First-principles data

BN (F-43m), Ni on B's site, charge +1, spin 1, about Cs symmetry, nucleus: Ni with 4 N at 1.77 Å, part of the defect and with the most spin by PBEsol on HSE06 geometries (remark: not checked against measurements) -> ⁶¹Ni quadrupole coupling constant 42.9 MHz